First-principles data

* Ge2 W1 [I4/mmm]: DFT-PBE electronic DOS in a window of about ±0.2 eV centered on the Fermi energy 0.280 states/eV per atom, mean Fermi speed 4.635 10⁵ m/s